Computed values

SnGe4Se5 (R3m)
functional: PET-OMat-S (machine-learned potential)
bulk modulus K: 33 GPa

Ag2Ba2CSe (P-6m2)
functional: PET-MAD-S 1.6 (machine-learned potential)
bulk modulus K: 41 GPa

Mo2Se3Te (P-6m2), P3m1 order with 15% unlike pairs
functional: PET-OMat-S+D3(BJ) (machine-learned potential)
bulk modulus K: 52 GPa

GaIr4Sr2Ta2 (C2/m)
functional: PET-MAD-S 1.6 (machine-learned potential)
bulk modulus K: 109 GPa

ordered MoSe1.75Te0.25 (Cm)
functional: PET-OMat-S+D3(BJ) (machine-learned potential)
bulk modulus K: 54 GPa

Bi3La (Pm-3m)
functional: WC
bulk modulus K: 60 GPa

CdS6Zn5 (P3m1)
functional: LDA
bulk modulus K: 82 GPa

SiGe (P-3m1)
functional: MACE-MPA-0 (machine-learned potential)
bulk modulus K: 78 GPa